{"formula": "GaIn3P4", "sg": "P-43m", "xc": "SCAN", "volume [Å³/atom]": 24.2}
{"formula": "Ga3AlIn2N6", "sg": "Cm", "xc": "PET-OMat-S+D3(BJ) (machine-learned potential)", "volume [Å³/atom]": 12.6}
{"formula": "Sr4Hf2ZrTiO12", "sg": "P4/m", "xc": "GGA-PBEsol", "volume [Å³/atom]": 13.1}
{"formula": "TiHfSrBaO6", "sg": "Pmmm", "xc": "GGA-PBEsol", "volume [Å³/atom]": 13.1}
{"formula": "Al5Ni4Co", "sg": "Cmmm", "xc": "GGA-PBEsol", "volume [Å³/atom]": 11.6}
{"formula": "Zn2CdTe3", "sg": "I-4m2", "xc": "r²SCAN", "volume [Å³/atom]": 30.7}
{"formula": "Al2GaInN4", "sg": "P3m1", "xc": "SevenNet-l3i5 (machine-learned potential)", "volume [Å³/atom]": 12.2}
{"formula": "AlCu5", "sg": "C2/m", "xc": "GGA-PBE", "volume [Å³/atom]": 12.4}